Computed values

Crystal, Method, Remark, log10 of the forward rate constant in s⁻¹ at 200 °C, log10 of the forward rate constant in s⁻¹ at 300 °C, log10 of the forward rate constant in s⁻¹ at 400 °C, "log10 of the reverse rate coefficient in s⁻¹ per surface site at 300 °C, for unit coverages of the reacting species"
dissociation of adsorbed SiH₃ into adsorbed SiH₂ and H on the Si/Ti-terminated Ti₅Si₃(0001) surface, harmonic transition-state theory on optB88-vdW//rev-vdW-DF2, the same calculation in rev-vdW-DF2 missed its lab check on barriers; the program warned about an electronic state, 7.3, 8.3, 9.0, 2.8